First-principles data

When In3Ga3P5As [P3m1] is calculated with DFT-r2SCAN, the ΔHf is -0.40 eV per atom.
When Mo2TaNbC4 [Pmm2] is calculated with vdW-DF3-opt1, the density of states within about 0.2 eV of the Fermi energy is 0.453 states/eV per atom.
When ZrTi3N2 [Imma, No. 74] is calculated with DFT-HSE06, the theoretical energy band gap is 0.00 eV.
We ran PET-MAD-S 1.6 (machine-learned potential) on WTiC [P-3m1, No. 164] (remark: without LO-TO splitting) and found that its highest Γ-point phonon frequency is 656 cm^-1.